1. Mg5InRhSn11O30 [Cm]: DFT-HSE06 total magnetic moment per atom 0.00 Bohr magnetons per atom
2. ThCoAsN [P4/nmm]: DFT-r2SCAN (remark: the magnetic order is undecided) total magnetic moment per atom 0.15 Bohr magnetons per atom
3. Hf3Zr7TlC9Sb [P3m1]: DFT-r2SCAN total magnetic moment per atom 0.00 Bohr magnetons per atom
4. Cu4Si4As4SeS3 [Pm]: DFT-HSE06 total magnetic moment per atom 0.00 Bohr magnetons per atom
5. calcium nickel nitride [P4_2/mmc]: OFR2 total magnetic moment per atom 0.00 Bohr magnetons per atom
6. Mg2FeTi3N6 [C2/m]: DFT-r2SCAN total magnetic moment per atom 0.00 Bohr magnetons per atom
7. α-quartz germania: DFT-r2SCAN total magnetic moment per atom 0.00 Bohr magnetons per atom
8. ScGeSe [P-3m1]: HSE06+D3 total magnetic moment per atom 0.00 Bohr magnetons per atom
9. CsLa5Ge2Te4 [P2_1/m]: DFT-r2SCAN total magnetic moment per atom 0.00 Bohr magnetons per atom
10. LuSc2WRu4 [Fd-3m]: DFT-r2SCAN total magnetic moment per atom 0.00 Bohr magnetons per atom
11. BaNbF6 [C2/m]: DFT-r2SCAN (remark: the magnetic order is undecided) total magnetic moment per atom 0.12 Bohr magnetons per atom
12. SrHPO4 [P212121]: DFT-HSE06 total magnetic moment per atom 0.00 Bohr magnetons per atom